First-principles data

formula, system, method, remark, d_Br-Si [Å], vertical distance above the highest heavy atom of the adsorbate-free surface [Å]
clean Co(0001), "Br atom (in BrSi; bonded to Si) of reacted SiBr4 (split into BrSi (on Co) and 3 × Br (on Co)), adsorbed at an areal density of 1.19/nm²", r2SCAN+rVV10, other products may be lower, 2.20, 3.9